First-principles data

We ran RPBE//rev-vdW-DF2 on the reaction Al(CH3CH(CH3)O)(N(CH3)2)* → Al(N(CH3)2)* + CH3CH(CH3)O* on Al-terminated γ-TiAl(110) (remark: this method puts whole depositions too far uphill) and found that its reaction energy (each species adsorbed separately) is 0.59 eV.
When the reaction Al(N(CH3)2)(Cp)* → Al(Cp)* + N(CH3)2* on Al-terminated θ-CuAl2(001) is calculated with rev-vdW-DF2 (remark: this method puts whole depositions too far uphill), the reaction energy (each species adsorbed separately) is 0.51 eV.
We ran RPBE//rev-vdW-DF2 on the reaction Al(CH3)2Br* → Al(CH3)2* + Br* on Mo(321) (remark: this method puts whole depositions too far uphill) and found that its reaction energy (each species adsorbed separately) is -0.95 eV.
When the reaction O-H* + MoO2(acac)2 → O-MoO2(acac)* + Hacac (MoO2(acac)2 = bis(acetylacetonato)dioxomolybdenum) on β-Si3N4(0001) slab carrying 6.0 OH and 6.0 NH surface groups per nm² (1.50 nm² cell) is calculated with r²SCAN+rVV10 (remark: not checked against measurements; the slab has a lower form), the reaction energy (from the separated reactants to the adsorbed products) is -1.00 eV, the reaction energy (from the separated reactants to the separated products) is -0.35 eV and the desorption energy of the gaseous product is 0.66 eV.
When the reaction H* + H* → H2(g) (recombinative desorption) at the two atoms of one dimer (Ge-H and Ge-H) on H-terminated Si0.75Ge0.25(001)-(2×1), pseudomorphically strained to Si (−1.0%) (2.36 nm² cell) is calculated with HSE06-D3(BJ)//r²SCAN+rVV10 (remark: not checked against measurements; one random arrangement of the alloy), the reaction energy (to the separated products) is 1.49 eV, the reaction energy (to the adsorbed products, before desorption) is 1.40 eV and the desorption energy of the gaseous product is 0.09 eV.
We ran rev-vdW-DF2 on the decomposition of the AlCl adsorbate to Al and Cl adatoms on ruthenium (0001) (remark: this method puts whole depositions too far uphill) and found that its reaction energy (each species adsorbed separately) is 0.09 eV.
We ran PBE0-D3(BJ) on r²SCAN+rVV10 geometries on the reaction Si-N + H2O → Si-OH + H-N of one molecule with one Si-N bond in Si2N2O glass (at one 1.75 Å bond picked as typical, with the attacked Si bonded to 1 O and 3 N, and the leaving N to 3 Si at angles of 87° and 134° to the bond) (remark: the same calculation in r2SCAN+rVV10 missed its lab check on reaction energies; a learned potential made the glass; other bonds change too; the attacked bond doesn't fully break) and found that its reaction energy (from the free gas and the empty glass, negative if favourable) is 0.65 eV.
When the reaction SiCl2CH3* → SiClCH3* + Cl* on Si-terminated PtSi(011) (axes b < a < c) is calculated with RPBE//rev-vdW-DF2 (remark: not checked against measurements), the reaction energy (each species adsorbed separately) is -0.05 eV.